Task: estimate the rev-vdW-DF2 result for the reaction of adsorbed Mo(CH2CHCH2) with adsorbed O to give adsorbed Mo and adsorbed CH2CH(CH2)O on the (321) surface of molybdenum (remark: this method missed its lab check; the saddle is only one stage's, and another may be higher; DFT didn't follow the whole path).
Answer: transition-state energy relative to the separately adsorbed reactants 2.66 eV

Task: estimate the RPBE//rev-vdW-DF2 result for *CH3C(CH2)(O)C(CH2)CH2 + *O → *CH3C(CH2)(O)C(CH)CH2 + *OH on Ru(10-11).
Answer: transition-state energy relative to the separately adsorbed reactants 1.64 eV

Task: estimate the rev-vdW-DF2 result for the elementary step cyclo[C(CHC)CCHCHCH]* + O* -> cyclo[C(CHC)CCCHCH]* + OH* on the Rh(211) surface (remark: this method missed its lab check).
Answer: transition-state energy relative to the separately adsorbed reactants 1.52 eV

Task: estimate the RPBE//rev-vdW-DF2 result for the reaction NH2* + NH* → NH3* + N* on N-terminated ε-TaN(10-11).
Answer: transition-state energy relative to the separately adsorbed reactants 1.41 eV